According to PBEsol, a 2-atom Au cluster on W(110) (unreacted with the surface) (remark: the same calculation in r2SCAN+rVV10 missed its lab check) has an energy of the heaped or upright form less the flat-lying form of 2.05 eV.